Calculated properties

formula  space group  case  functional  net spin on the atom (in its Voronoi cell) [electrons]
monoclinic HfO2  P2_1/c, no. 14  Sr_Hf–Ta_Hf center, charge 0, spin 1/2, about C1 symmetry, nucleus: Hf with 7 O at 1.97 to 2.41 Å, 2.09 Å from the atom with the most spin  PBEsol on HSE06 geometries  -0.009